Relaxed structures from a DFT study of CH2C(CH2)N adsorbed on Ni/Si-terminated NiSi(111) precovered with 2.6 Ni per nm²

They can include metastable forms and reference structures, such as a clean host or a free molecule. Learned potentials proposed many of the starting structures, and made any amorphous part.

A slab (C3H4NNi45Si48), relaxed in rev-vdW-DF2 with the first 51 atoms held:
101
Lattice="12.2077 0 0 -3.6401 9.4845 0 0 0 25" pbc="T T F"
Si 10.925 0.632 6
Si 5.643 3.794 6
Si 0.36 6.955 6
Ni 10.224 2.833 6.214
Ni 4.942 5.995 6.214
Ni -0.341 9.156 6.214
Si 5.426 0.475 6.349
Si 0.144 3.637 6.349
Si 7.069 6.798 6.349
Si 1.746 1.488 6.425
Si 8.671 4.65 6.425
Si 3.389 7.811 6.425
Ni 3.874 2.291 6.56
Ni -1.409 5.453 6.56
Ni 5.516 8.614 6.56
Si 8.455 1.331 6.774
Si 3.172 4.492 6.774
Si -2.11 7.654 6.774
Ni 6.365 2.25 7.511
Ni 1.083 5.412 7.511
Ni 8.008 8.573 7.511
Ni -0.119 1.743 7.78
Ni 6.806 4.905 7.78
Ni 1.523 8.066 7.78
Si 9.998 2.662 8.517
Si 4.716 5.824 8.517
Si -0.567 8.985 8.517
Ni 2.372 1.702 8.731
Ni 9.297 4.863 8.731
Ni 4.015 8.025 8.731
Si 6.102 0.357 8.942
Si 4.499 2.505 8.866
Si 0.82 3.518 8.942
Si -0.783 5.667 8.866
Si 7.745 6.68 8.942
Si 6.142 8.828 8.866
Ni 8.229 1.16 9.077
Ni 2.947 4.321 9.077
Ni -2.336 7.483 9.077
Si 0.603 0.2 9.291
Si 7.528 3.361 9.291
Si 2.246 6.522 9.291
Ni 10.721 1.119 10.028
Ni 5.438 4.28 10.028
Ni 0.156 7.441 10.028
Ni 4.236 0.612 10.296
Ni -1.046 3.773 10.296
Ni 5.879 6.934 10.296
Si 2.147 1.531 11.033
Si 9.072 4.692 11.033
Si 3.789 7.854 11.033
Ni 6.726 0.562 11.236
Ni 1.44 3.736 11.244
Ni 8.363 6.877 11.235
Si 8.858 1.369 11.425
Si 5.194 2.38 11.425
Si 3.579 4.536 11.401
Si -1.708 7.657 11.423
Si -0.1 5.548 11.462
Si 6.816 8.693 11.466
Ni 0.399 0.001 11.598
Ni 7.325 3.179 11.605
Ni 2.03 6.351 11.618
Si -0.301 2.22 11.737
Si 6.58 5.394 11.788
Si 1.324 8.559 11.786
Ni 9.787 3.118 12.594
Ni 4.492 6.306 12.571
Ni -0.776 9.433 12.552
Ni 3.345 2.609 12.739
Ni -1.967 5.734 12.829
Ni 4.979 8.996 12.841
Si 6.516 0.313 13.627
Si 1.304 3.479 13.623
Si 8.141 6.637 13.582
Ni 5.69 2.484 13.673
Ni 0.442 5.629 13.715
Ni 7.374 8.79 13.722
Ni -0.359 1.766 13.882
Si 9.675 1.164 14.044
Si 7.78 3.104 14.01
Si 4.228 4.331 14.025
Ni 6.395 5.019 13.973
Si -1 7.487 14.015
Ni 1.186 8.129 13.961
Si 2.573 6.166 14.054
Si -2.688 9.272 14.064
Si 4.191 0.874 14.336
Si -1.057 4.018 14.305
Si 5.796 7.245 14.367
Ni 2.095 1.6 14.586
Ni 3.688 7.958 14.648
Ni 8.903 4.883 14.767
N 8.759 2.135 15.255
C 9.357 3.161 16.033
C 10.849 3.274 16.108
H -0.849 2.315 16.295
C 8.542 4.122 16.653
H 7.477 3.925 16.783
H -1.037 4.006 16.862
H 8.998 4.818 17.361

A slab (C3H4NNi45Si48), relaxed in rev-vdW-DF2 with the first 51 atoms held:
101
Lattice="12.2077 0 0 -3.6401 9.4845 0 0 0 25" pbc="T T F"
Si 10.925 0.632 6
Si 5.643 3.794 6
Si 0.36 6.955 6
Ni 10.224 2.833 6.214
Ni 4.942 5.995 6.214
Ni -0.341 9.156 6.214
Si 5.426 0.475 6.349
Si 0.144 3.637 6.349
Si 7.069 6.798 6.349
Si 1.746 1.488 6.425
Si 8.671 4.65 6.425
Si 3.389 7.811 6.425
Ni 3.874 2.291 6.56
Ni -1.409 5.453 6.56
Ni 5.516 8.614 6.56
Si 8.455 1.331 6.774
Si 3.172 4.492 6.774
Si -2.11 7.654 6.774
Ni 6.365 2.25 7.511
Ni 1.083 5.412 7.511
Ni 8.008 8.573 7.511
Ni -0.119 1.743 7.78
Ni 6.806 4.905 7.78
Ni 1.523 8.066 7.78
Si 9.998 2.662 8.517
Si 4.716 5.824 8.517
Si -0.567 8.985 8.517
Ni 2.372 1.702 8.731
Ni 9.297 4.863 8.731
Ni 4.015 8.025 8.731
Si 6.102 0.357 8.942
Si 4.499 2.505 8.866
Si 0.82 3.518 8.942
Si -0.783 5.667 8.866
Si 7.745 6.68 8.942
Si 6.142 8.828 8.866
Ni 8.229 1.16 9.077
Ni 2.947 4.321 9.077
Ni -2.336 7.483 9.077
Si 0.603 0.2 9.291
Si 7.528 3.361 9.291
Si 2.246 6.522 9.291
Ni 10.721 1.119 10.028
Ni 5.438 4.28 10.028
Ni 0.156 7.441 10.028
Ni 4.236 0.612 10.296
Ni -1.046 3.773 10.296
Ni 5.879 6.934 10.296
Si 2.147 1.531 11.033
Si 9.072 4.692 11.033
Si 3.789 7.854 11.033
Ni 6.722 0.566 11.202
Ni 1.457 3.731 11.235
Ni 8.354 6.875 11.25
Si 8.853 1.372 11.4
Si 3.591 4.525 11.419
Si -1.714 7.675 11.395
Si 6.834 8.704 11.426
Si 5.19 2.374 11.521
Si -0.075 5.539 11.453
Ni 0.389 0.023 11.606
Ni 2.046 6.349 11.606
Ni 7.308 3.176 11.678
Si -0.296 2.24 11.775
Si 6.573 5.393 11.794
Si 1.277 8.533 11.764
Ni -0.814 9.443 12.54
Ni 9.792 3.118 12.587
Ni 4.487 6.318 12.592
Ni -1.942 5.769 12.741
Ni 4.974 8.949 12.737
Ni 3.344 2.612 12.81
Si 6.433 0.219 13.465
Si 1.267 3.527 13.622
Si 8.153 6.684 13.618
Ni 0.456 5.69 13.705
Ni 7.355 8.827 13.691
Ni 5.7 2.445 13.938
Si 9.651 1.16 13.987
Ni -0.422 1.865 13.964
Si 7.889 3.222 14.026
Si 4.222 4.394 14.021
Ni 6.436 5.054 14
Si -1.063 7.497 14.024
Ni 1.121 8.161 13.961
Si 2.6 6.294 14.1
Si -2.723 9.341 14.061
Si 4.081 0.854 14.345
Si -1.085 4.094 14.332
Si 5.767 7.291 14.344
Ni 2.024 1.663 14.645
Ni 9.063 4.959 14.7
Ni 3.726 8.138 14.794
N 8.464 1.869 15.107
C 7.52 1.208 15.861
C 6.215 1.878 15.92
H 6.283 2.895 16.329
C 4.124 9.428 16.44
H 5.471 1.305 16.49
H 5.166 9.177 16.652
H 3.4 9.089 17.187

A slab (C3H4NNi45Si48), relaxed in rev-vdW-DF2 with the first 51 atoms held:
101
Lattice="12.2077 0 0 -3.6401 9.4845 0 0 0 25" pbc="T T F"
Si 10.925 0.632 6
Si 5.643 3.794 6
Si 0.36 6.955 6
Ni 10.224 2.833 6.214
Ni 4.942 5.995 6.214
Ni -0.341 9.156 6.214
Si 5.426 0.475 6.349
Si 0.144 3.637 6.349
Si 7.069 6.798 6.349
Si 1.746 1.488 6.425
Si 8.671 4.65 6.425
Si 3.389 7.811 6.425
Ni 3.874 2.291 6.56
Ni -1.409 5.453 6.56
Ni 5.516 8.614 6.56
Si 8.455 1.331 6.774
Si 3.172 4.492 6.774
Si -2.11 7.654 6.774
Ni 6.365 2.25 7.511
Ni 1.083 5.412 7.511
Ni 8.008 8.573 7.511
Ni -0.119 1.743 7.78
Ni 6.806 4.905 7.78
Ni 1.523 8.066 7.78
Si 9.998 2.662 8.517
Si 4.716 5.824 8.517
Si -0.567 8.985 8.517
Ni 2.372 1.702 8.731
Ni 9.297 4.863 8.731
Ni 4.015 8.025 8.731
Si 6.102 0.357 8.942
Si 4.499 2.505 8.866
Si 0.82 3.518 8.942
Si -0.783 5.667 8.866
Si 7.745 6.68 8.942
Si 6.142 8.828 8.866
Ni 8.229 1.16 9.077
Ni 2.947 4.321 9.077
Ni -2.336 7.483 9.077
Si 0.603 0.2 9.291
Si 7.528 3.361 9.291
Si 2.246 6.522 9.291
Ni 10.721 1.119 10.028
Ni 5.438 4.28 10.028
Ni 0.156 7.441 10.028
Ni 4.236 0.612 10.296
Ni -1.046 3.773 10.296
Ni 5.879 6.934 10.296
Si 2.147 1.531 11.033
Si 9.072 4.692 11.033
Si 3.789 7.854 11.033
Ni 6.724 0.564 11.251
Ni 1.43 3.74 11.267
Ni 8.355 6.877 11.272
Si 8.854 1.354 11.394
Si 5.175 2.375 11.439
Si 3.581 4.535 11.414
Si -1.717 7.655 11.432
Ni 7.291 3.173 11.523
Si -0.111 5.554 11.454
Si 6.813 8.697 11.461
Ni 0.404 0.004 11.607
Ni 2.033 6.352 11.616
Si -0.294 2.212 11.728
Si 6.583 5.388 11.79
Si 1.325 8.555 11.783
Ni -0.759 9.433 12.545
Ni 9.791 3.079 12.609
Ni 4.512 6.312 12.577
Ni 3.342 2.603 12.76
Ni -1.983 5.701 12.858
Ni 4.998 9.02 12.858
Si 6.551 0.336 13.648
Ni 5.683 2.479 13.698
Si 1.347 3.484 13.668
Ni 0.463 5.628 13.683
Si 8.171 6.6 13.65
Ni 7.404 8.781 13.682
Si 7.779 3.106 13.764
Ni -0.328 1.759 13.871
Si 4.253 4.344 14.029
Ni 6.429 5.028 13.991
Si 2.589 6.164 14.048
Si -0.982 7.481 14.002
Ni 1.211 8.131 13.96
Si -2.667 9.26 14.089
Si 9.653 1.221 14.156
Si 4.184 0.849 14.347
Si -0.999 3.991 14.251
Si 5.818 7.28 14.355
Ni 2.1 1.594 14.623
Ni 3.704 7.962 14.644
Ni 8.83 4.746 14.842
N 10.43 4.092 15.797
C 9.463 1.767 16.047
C 9.446 3.262 16.24
H 8.57 1.301 16.49
H 10.353 1.363 16.557
C 8.301 3.963 16.71
H 7.378 3.424 16.931
H 8.438 4.934 17.194

A slab (C3H4NNi45Si48), relaxed in rev-vdW-DF2 with the first 51 atoms held:
101
Lattice="12.2077 0 0 -3.6401 9.4845 0 0 0 25" pbc="T T F"
Si 10.925 0.632 6
Si 5.643 3.794 6
Si 0.36 6.955 6
Ni 10.224 2.833 6.214
Ni 4.942 5.995 6.214
Ni -0.341 9.156 6.214
Si 5.426 0.475 6.349
Si 0.144 3.637 6.349
Si 7.069 6.798 6.349
Si 1.746 1.488 6.425
Si 8.671 4.65 6.425
Si 3.389 7.811 6.425
Ni 3.874 2.291 6.56
Ni -1.409 5.453 6.56
Ni 5.516 8.614 6.56
Si 8.455 1.331 6.774
Si 3.172 4.492 6.774
Si -2.11 7.654 6.774
Ni 6.365 2.25 7.511
Ni 1.083 5.412 7.511
Ni 8.008 8.573 7.511
Ni -0.119 1.743 7.78
Ni 6.806 4.905 7.78
Ni 1.523 8.066 7.78
Si 9.998 2.662 8.517
Si 4.716 5.824 8.517
Si -0.567 8.985 8.517
Ni 2.372 1.702 8.731
Ni 9.297 4.863 8.731
Ni 4.015 8.025 8.731
Si 6.102 0.357 8.942
Si 4.499 2.505 8.866
Si 0.82 3.518 8.942
Si -0.783 5.667 8.866
Si 7.745 6.68 8.942
Si 6.142 8.828 8.866
Ni 8.229 1.16 9.077
Ni 2.947 4.321 9.077
Ni -2.336 7.483 9.077
Si 0.603 0.2 9.291
Si 7.528 3.361 9.291
Si 2.246 6.522 9.291
Ni 10.721 1.119 10.028
Ni 5.438 4.28 10.028
Ni 0.156 7.441 10.028
Ni 4.236 0.612 10.296
Ni -1.046 3.773 10.296
Ni 5.879 6.934 10.296
Si 2.147 1.531 11.033
Si 9.072 4.692 11.033
Si 3.789 7.854 11.033
Ni 6.729 0.566 11.239
Ni 8.365 6.886 11.227
Ni 1.412 3.734 11.308
Si 8.874 1.391 11.433
Si 3.571 4.511 11.407
Si -0.102 5.56 11.383
Si -1.716 7.685 11.402
Si 5.199 2.378 11.455
Si 6.822 8.701 11.453
Ni 0.386 0.016 11.594
Ni 7.326 3.187 11.604
Ni 2.055 6.356 11.586
Si -0.35 2.216 11.787
Si 6.598 5.39 11.774
Si 1.309 8.559 11.787
Ni 4.519 6.288 12.543
Ni 9.765 3.178 12.677
Ni -0.827 9.376 12.673
Ni 3.342 2.583 12.771
Ni -1.943 5.775 12.77
Ni 4.967 8.947 12.771
Ni 0.531 5.604 13.543
Si 6.546 0.339 13.623
Si 8.19 6.688 13.584
Ni 5.71 2.497 13.715
Si 1.318 3.437 13.688
Ni 7.322 8.82 13.713
Si 9.529 1.198 14.03
Ni -0.483 1.855 13.98
Si 7.829 3.05 14.033
Si 4.274 4.351 14.006
Ni 6.459 5.013 13.957
Ni 1.22 8.13 13.952
Si -2.777 9.367 13.977
Si 2.61 6.166 14.056
Si -0.962 7.347 14.175
Si 4.207 0.873 14.342
Si -0.995 4.126 14.314
Si 5.793 7.225 14.345
Ni 2.078 1.568 14.646
Ni 3.704 7.978 14.64
Ni 8.869 4.916 14.78
N 10.471 4.51 15.831
C -1.265 6.978 16.093
C -2.104 5.751 16.274
H -0.257 6.799 16.498
H -1.705 7.847 16.603
C 8.743 5.819 16.67
H 8.274 6.787 16.857
H 8.286 4.944 17.137

A slab (C3H4NNi45Si48), relaxed in rev-vdW-DF2 with the first 51 atoms held:
101
Lattice="12.2077 0 0 -3.6401 9.4845 0 0 0 25" pbc="T T F"
Si 10.925 0.632 6
Si 5.643 3.794 6
Si 0.36 6.955 6
Ni 10.224 2.833 6.214
Ni 4.942 5.995 6.214
Ni -0.341 9.156 6.214
Si 5.426 0.475 6.349
Si 0.144 3.637 6.349
Si 7.069 6.798 6.349
Si 1.746 1.488 6.425
Si 8.671 4.65 6.425
Si 3.389 7.811 6.425
Ni 3.874 2.291 6.56
Ni -1.409 5.453 6.56
Ni 5.516 8.614 6.56
Si 8.455 1.331 6.774
Si 3.172 4.492 6.774
Si -2.11 7.654 6.774
Ni 6.365 2.25 7.511
Ni 1.083 5.412 7.511
Ni 8.008 8.573 7.511
Ni -0.119 1.743 7.78
Ni 6.806 4.905 7.78
Ni 1.523 8.066 7.78
Si 9.998 2.662 8.517
Si 4.716 5.824 8.517
Si -0.567 8.985 8.517
Ni 2.372 1.702 8.731
Ni 9.297 4.863 8.731
Ni 4.015 8.025 8.731
Si 6.102 0.357 8.942
Si 4.499 2.505 8.866
Si 0.82 3.518 8.942
Si -0.783 5.667 8.866
Si 7.745 6.68 8.942
Si 6.142 8.828 8.866
Ni 8.229 1.16 9.077
Ni 2.947 4.321 9.077
Ni -2.336 7.483 9.077
Si 0.603 0.2 9.291
Si 7.528 3.361 9.291
Si 2.246 6.522 9.291
Ni 10.721 1.119 10.028
Ni 5.438 4.28 10.028
Ni 0.156 7.441 10.028
Ni 4.236 0.612 10.296
Ni -1.046 3.773 10.296
Ni 5.879 6.934 10.296
Si 2.147 1.531 11.033
Si 9.072 4.692 11.033
Si 3.789 7.854 11.033
Ni 1.435 3.722 11.229
Ni 6.712 0.571 11.264
Ni 8.362 6.893 11.26
Si 8.859 1.369 11.397
Si 5.178 2.38 11.404
Si 3.558 4.52 11.399
Si -0.084 5.541 11.438
Si -1.702 7.692 11.404
Si 6.84 8.716 11.43
Ni 0.399 0.028 11.614
Ni 7.322 3.175 11.584
Ni 2.042 6.345 11.615
Si -0.321 2.234 11.789
Si 6.625 5.387 11.845
Si 1.299 8.549 11.804
Ni 9.793 3.13 12.549
Ni 4.481 6.261 12.567
Ni -0.779 9.455 12.572
Ni 4.96 8.949 12.74
Ni 3.339 2.604 12.774
Ni -1.933 5.771 12.75
Si 6.531 0.261 13.628
Ni 5.765 2.425 13.623
Si 1.243 3.47 13.613
Si 8.234 6.66 13.645
Ni 0.45 5.657 13.685
Ni 7.382 8.832 13.678
Si 4.373 4.252 13.911
Si 9.556 1.196 14.005
Ni -0.456 1.824 13.967
Si 7.877 3.026 14.009
Si -1.028 7.499 14.019
Ni 1.155 8.164 14.005
Ni 6.472 5.063 14.134
Si 2.554 6.291 14.114
Si -2.698 9.337 14.063
Si 5.825 7.302 14.15
Si -1.08 4.06 14.332
Si 4.18 0.92 14.354
Ni 2.068 1.638 14.634
Ni 9.031 4.801 14.634
Ni 3.824 8.04 14.806
N 3.464 5.104 15.217
C 4.322 5.781 16.05
C 5.689 5.282 16.132
H 5.735 4.21 16.363
C 3.9 7.041 16.584
H 6.344 5.858 16.796
H 2.844 7.102 16.877
H 4.581 7.506 17.305
